Crystal, Symmetry, Case, Theory, Remark, Result
MnRh2Al4, P4/mmm, -, r2SCAN meta-GGA, -, volume 15 Å³/atom
Ga2AlN2Sb, P63mc, -, HSE06+D3(BJ), doubtful: it includes the strain energy of another functional's geometry, formation energy -0.3 eV/atom
Pd4Ag5, C2/m, -, EAM (force field), -, volume 16 Å³/atom
CaHf2Pt3, P4/mmm, -, PET-OMat-S (machine-learned potential), -, volume 20 Å³/atom
Sr2CdAl7, P-4m2, -, MACE-MPA-0 (machine-learned potential), -, shear modulus (Hill average) 28.81 GPa; Young's modulus (Hill average) 72.92 GPa; elastic constant C11 87.07 GPa; elastic constant C12 23.40 GPa; elastic constant C13 38.37 GPa; elastic constant C33 96.29 GPa
CeYAu4In2, P4/mmm, -, MACE-MPA-0 (machine-learned potential), -, bulk modulus 75 GPa
MgGeAl2In2Te8, Cm, -, r2SCAN meta-GGA, -, density of states within about 0.4 eV of the Fermi level 0.150 states/eV per atom
Ir7Mn2, P-31m, -, PET-OMat-S (machine-learned potential), not the ground state, formation energy -0.1 eV/atom
Sc6S2OSe6, Imm2, -2.4% biaxial strain in the (001) plane, DFT (PBEsol), -, volume 29 Å³/atom
Ga2Al2Te5Se, P1, -, mBJ, doubtful, hole mass (harmonic mean over directions) 0.501 m_e
Ru6PtPd, Fm-3m, -, AM05, -, density of states within about 0.2 eV of the Fermi level 1.081 states/eV per atom
Ag2GaAsSe4, I-4, -, AM05, -, volume 26 Å³/atom
Ca4ZnCu5In2, Amm2, -, r2SCAN meta-GGA, -, formation energy -0.2 eV/atom
Co2CuSn, Fm-3m, -, DFT (PBEsol), -, volume 13 Å³/atom
BaLi4Sb2, R-3m, -, DFT (PBEsol), -, density 4.022 g/cm³; mean distance to the nearest neighbour 2.888 Å; lattice constant a 4.739 Å; lattice constant c 26.03 Å; mean distance from the Li site to its first shell of neighbours 2.910 Å
Mg2TiO4, Imma, -1.6% biaxial strain in the (010) plane, HSE06 hybrid DFT, -, volume 10 Å³/atom